r2SCAN shifted to the HSE06 gap gives Li2ZnS2 in No. 156 a direct absorption edge (α = 1 μm⁻¹) of 3.47 eV, a calculated onset energy in excess of the band gap Eg of 0.13 eV, a direct absorption edge (α = 10 μm⁻¹) of 4.50 eV, an absorption coefficient at 589 nm from direct transitions of 0.00 per μm and an ideal solar cell efficiency η (thickness L = 0.5 μm, direct absorption) of 1.5 %.
r2SCAN meta-GGA predicts that AgNbMoO6 in No. 163 has a band gap pressure coefficient of -44.8 meV/GPa, a calculated ∂Eg/∂(ln V) of 2.89 eV, a calculated aV (lowest direct gap) of 2.55 eV and a bulk modulus of 64.6 GPa.
r2SCAN meta-GGA predicts that LuNi2Si2 in I4/mmm has a Lu 5d partial density of states at the Fermi level per eV per Lu atom of 0.66, a Lu 4f partial density of states at the Fermi level per eV per Lu atom of 0.004, a Ni 3d partial density of states at the Fermi level per eV per Ni atom of 0.72 and a Si 3p partial density of states at the Fermi level per eV per Si atom of 0.32.
r2SCAN meta-GGA predicts that Sc6Ge2PS3 in No. 12 has a calculated VBM–CBM gap of 0.0 eV.
r2SCAN meta-GGA gives Pb3TiO5 in No. 4 an average Bader charge of Pb of 1.32 e, an average Bader charge of Ti of 2.21 e and an average Bader charge of O of -1.23 e.
r2SCAN meta-GGA gives double perovskite Sr2ScReO6 a magnetic moment per atom of 0.0 μ_B/atom.
r2SCAN meta-GGA predicts that LaMgPdAg in No. 160 has an average Bader charge of La of 1.47 e, an average Bader charge of Mg of 1.43 e, an average Bader charge of Pd of -1.71 e and an average Bader charge of Ag of -1.20 e.
r2SCAN+U shifted to the HSE06 gap predicts that Ni2Mn3Fe(PO4)6 in No. 1 has a refractive index n (λ → ∞) of 1.95, a high-frequency dielectric constant of 3.79, a RI at 589 nm of 2.14, a long-wavelength Δn of 0.059, a double refraction for 589 nm light of 0.178 and a direct absorption edge (α = 1 μm⁻¹) of 2.20 eV.
r2SCAN meta-GGA predicts that sodium oxide in No. 225 has an electron band mass of 0.38 m0.
r2SCAN meta-GGA gives Ca3Zn2In9 in Immm an absorption cross section per particle volume (C_abs/V) for a small sphere immersed in water, 400 to 700 nm of 11 μm²/μm³ and an absorption cross section per particle volume (C_abs/V) for a small sphere immersed in water, 700 to 1350 nm of 3.7 μm²/μm³.
r2SCAN meta-GGA predicts that Cs(H3PO4)(H2PO4) in P21/c has a valence-band separation Ev1 − Ev2 of 0.00 eV.
r2SCAN meta-GGA gives bismuth scandate in No. 12 a m*_DOS (electrons) of 1.5 m0, a Nc at room temperature of 4.6e+19 cm⁻³, a gap to the next-higher conduction band of 0.22 eV, a valence-band hole effective mass of 2.3 m0, a density of states effective mass of holes of 4.1 m0 and a hole effective density of states (Nv) at room temperature of 2.1e+20 cm⁻³.
r2SCAN+U+rVV10 shifted to the HSE06 gap gives CsBiCo2Br8 in No. 148 a refractive index n (λ → ∞) of 2.01, a high-frequency dielectric constant of 4.04, a RI at 589 nm of 2.09, a long-wavelength Δn of 0.021, a double refraction for 589 nm light of 0.030 and an Abbe number of 16.
r2SCAN+U gives Sr2FeHfO6 in C2/m a magnetic moment per atom of 0.0 μ_B/atom.
r2SCAN meta-GGA gives Co4InSb12 in Im-3 a Co–Sb nearest-neighbor distance of 2.55 Å and an In–Sb nearest-neighbor distance of 3.38 Å.
r2SCAN meta-GGA predicts that Ba2IrPdGe in No. 129 has a wavelength of the dip in reflectivity of 460 nm and a reflectance at the dip of 34 %.
r2SCAN+U gives Ni2MnIrO8 in No. 65 a density of states at the Fermi level with spin-orbit coupling of 0.29 per eV per atom.
r2SCAN meta-GGA predicts that NiPu2O8 in No. 12 has a hole effective density of states (Nv) at room temperature of 5.8e+19 cm⁻³, an energy separation to the next valence band of the same spin of 0.28 eV and an energy separation between the spin-up and spin-down valence-band maxima of 0.23 eV.
r2SCAN+rVV10 predicts that MgGaBr3 in No. 62 has an electron effective mass along [010] of 0.57 m0, an electron m* (∥ a) of 0.59 m0 and an electron effective mass along c of 16 m0.
r2SCAN meta-GGA predicts that Sr2InRuO6 in No. 14 has an antiferromagnetic ordering temperature of 13 K, a mean-field ordering temperature of 34 K, a ΘCW of -87 K, a spin-wave bandwidth of 10 meV and a speed of the fastest magnons of 6.5 km/s.
r2SCAN meta-GGA gives Ti5VNi4 in Pmma a Ti–Ni nearest-neighbor distance of 2.51 Å and a Ti–V nearest-neighbor distance of 2.66 Å.
r2SCAN meta-GGA predicts that Ba2Zn3Sn in No. 69 has an average Bader charge of Ba of 1.22 e, an average Bader charge of Zn of -0.45 e and an average Bader charge of Sn of -1.10 e.
r2SCAN+U shifted to the HSE06 gap gives K2FeCr2O8·2H2O in No. 2 a refractive index n (λ → ∞) of 1.99, a high-frequency dielectric constant of 3.96, a RI at 589 nm of 1.87, a long-wavelength Δn of 0.225, a double refraction for 589 nm light of 0.513 and a direct absorption edge (α = 1 μm⁻¹) of 1.87 eV.
r2SCAN+U predicts that TlIn2NpBr6 in No. 146 has a Np 6d electron count per atom (filled states) of 1.7, a Np 5f electron count per atom (filled states) of 4.2, a band center ε_5f − E_VBM of occupied Np states of -0.40 eV, a Br 4p electron count per atom (filled states) of 5.3 and a band center ε_4p − E_VBM of occupied Br states of -2.49 eV.